crystal, space group, functional, remark, hole mass (harmonic mean over directions) [m_e]
AuP₃O₈, #12, TPSS, doubtful, 5.249